First-principles data

Calculations on AgAu₄Zn₂Si (space group R3̄m, No. 166) with r²SCAN yield an intensity reflection coefficient at 450 nm of 73 %, an intensity reflection coefficient at 550 nm of 75 %, an intensity reflection coefficient at 633 nm of 77 % and an intensity reflection coefficient at 650 nm of 78 %. Calculations on SrCaMgIn (space group F4̄3m, No. 216) with r²SCAN yield an intensity reflection coefficient at 450 nm of 67 %, an intensity reflection coefficient at 550 nm of 65 %, an intensity reflection coefficient at 633 nm of 60 % and an intensity reflection coefficient at 650 nm of 59 %. Calculations on Ba₄RhO (space group Cmcm, No. 63) with r²SCAN yield an intensity reflection coefficient at 450 nm of 42 %, an intensity reflection coefficient at 550 nm of 41 %, an intensity reflection coefficient at 633 nm of 37 % and an intensity reflection coefficient at 650 nm of 38 %. Calculations on Nb₂V₄Si₃C₃ (space group C2/c, No. 15) with r²SCAN yield an intensity reflection coefficient at 450 nm of 43 %, an intensity reflection coefficient at 550 nm of 49 %, an intensity reflection coefficient at 633 nm of 50 % and an intensity reflection coefficient at 650 nm of 50 %. With r²SCAN, we obtain for Mg₃Si₂ (space group P4/mbm, No. 127) an intensity reflection coefficient at 450 nm of 53 %, an intensity reflection coefficient at 550 nm of 53 %, an intensity reflection coefficient at 633 nm of 52 % and an intensity reflection coefficient at 650 nm of 55 %. Calculations on BaAu₄Al₈Ge (space group P4mm, No. 99) with r²SCAN yield an intensity reflection coefficient at 450 nm of 50 %, an intensity reflection coefficient at 550 nm of 38 %, an intensity reflection coefficient at 633 nm of 39 % and an intensity reflection coefficient at 650 nm of 40 %. Calculations on Mg2Ag3Zn2 (space group C2/m) with r²SCAN yield an intensity reflection coefficient at 450 nm of 71 %, an intensity reflection coefficient at 550 nm of 67 %, an intensity reflection coefficient at 633 nm of 66 % and an intensity reflection coefficient at 650 nm of 66 %. With r²SCAN, we obtain for Ba₂MoN₃ (space group Cmce, No. 64) an intensity reflection coefficient at 450 nm of 23 %, an intensity reflection coefficient at 550 nm of 18 %, an intensity reflection coefficient at 633 nm of 23 % and an intensity reflection coefficient at 650 nm of 25 %. Calculations on YPdIn₅ (space group P4/mmm, No. 123) with r²SCAN yield an intensity reflection coefficient at 450 nm of 60 %, an intensity reflection coefficient at 550 nm of 67 %, an intensity reflection coefficient at 633 nm of 66 % and an intensity reflection coefficient at 650 nm of 65 %. Calculations on RhPt₂Zn (space group Cmmm, No. 65) with r²SCAN yield an intensity reflection coefficient at 450 nm of 62 %, an intensity reflection coefficient at 550 nm of 70 %, an intensity reflection coefficient at 633 nm of 73 % and an intensity reflection coefficient at 650 nm of 74 %. Calculations on CuZnGa3 (space group C2/m) with r²SCAN yield an intensity reflection coefficient at 450 nm of 80 %, an intensity reflection coefficient at 550 nm of 78 %, an intensity reflection coefficient at 633 nm of 79 % and an intensity reflection coefficient at 650 nm of 79 %. With r²SCAN, we obtain for La₆Ru₂Zn (space group C2/m, No. 12) an intensity reflection coefficient at 450 nm of 58 %, an intensity reflection coefficient at 550 nm of 57 %, an intensity reflection coefficient at 633 nm of 59 % and an intensity reflection coefficient at 650 nm of 59 %. Calculations on CaGeP (space group P4/nmm, No. 129) with r²SCAN yield an intensity reflection coefficient at 450 nm of 40 %, an intensity reflection coefficient at 550 nm of 42 %, an intensity reflection coefficient at 633 nm of 36 % and an intensity reflection coefficient at 650 nm of 35 %. Calculations on MgHf₅Pd₆ (space group Immm, No. 71) with r²SCAN yield an intensity reflection coefficient at 450 nm of 32 %, an intensity reflection coefficient at 550 nm of 43 %, an intensity reflection coefficient at 633 nm of 54 % and an intensity reflection coefficient at 650 nm of 56 %. Calculations on Pd7As (space group Fm-3m) with r²SCAN yield an intensity reflection coefficient at 450 nm of 63 %, an intensity reflection coefficient at 550 nm of 67 %, an intensity reflection coefficient at 633 nm of 67 % and an intensity reflection coefficient at 650 nm of 68 %. Calculations on Ca3NiCu8 (space group R-3m) with r²SCAN yield an intensity reflection coefficient at 450 nm of 54 %, an intensity reflection coefficient at 550 nm of 61 %, an intensity reflection coefficient at 633 nm of 65 % and an intensity reflection coefficient at 650 nm of 67 %. With r²SCAN, we obtain for CaAu₂SnGe (space group P4/nmm, No. 129) an intensity reflection coefficient at 450 nm of 50 %, an intensity reflection coefficient at 550 nm of 44 %, an intensity reflection coefficient at 633 nm of 43 % and an intensity reflection coefficient at 650 nm of 46 %. Calculations on Zr₄Os₂N (space group Fd3̄m, No. 227) with r²SCAN yield an intensity reflection coefficient at 450 nm of 52 %, an intensity reflection coefficient at 550 nm of 57 %, an intensity reflection coefficient at 633 nm of 55 % and an intensity reflection coefficient at 650 nm of 56 %. Calculations on Ca₂Ir₂In₃Al (space group Cm, No. 8) with r²SCAN yield an intensity reflection coefficient at 450 nm of 46 %, an intensity reflection coefficient at 550 nm of 50 %, an intensity reflection coefficient at 633 nm of 51 % and an intensity reflection coefficient at 650 nm of 52 %. With r²SCAN, we obtain for Sr₅Mg₄Al (space group P4/mmm, No. 123) an intensity reflection coefficient at 450 nm of 58 %, an intensity reflection coefficient at 550 nm of 63 %, an intensity reflection coefficient at 633 nm of 54 % and an intensity reflection coefficient at 650 nm of 53 %. With r²SCAN, we obtain for MgHf₂Pd₃ (space group P4/mmm, No. 123) an intensity reflection coefficient at 450 nm of 30 %, an intensity reflection coefficient at 550 nm of 49 %, an intensity reflection coefficient at 633 nm of 64 % and an intensity reflection coefficient at 650 nm of 66 %. With r²SCAN, we obtain for Pd₃PtGe₂ (space group Ibam, No. 72) an intensity reflection coefficient at 450 nm of 48 %, an intensity reflection coefficient at 550 nm of 52 %, an intensity reflection coefficient at 633 nm of 62 % and an intensity reflection coefficient at 650 nm of 62 %. Calculations on iridium dioxide (space group P4₂/mnm, No. 136) with r²SCAN yield an intensity reflection coefficient at 450 nm of 16 %, an intensity reflection coefficient at 550 nm of 13 %, an intensity reflection coefficient at 633 nm of 22 % and an intensity reflection coefficient at 650 nm of 24 %. Calculations on Ti₂NbS₆ (space group C2/m, No. 12) with r2SCAN+rVV10 yield an intensity reflection coefficient at 450 nm of 21 %, an intensity reflection coefficient at 550 nm of 42 %, an intensity reflection coefficient at 633 nm of 45 % and an intensity reflection coefficient at 650 nm of 45 %.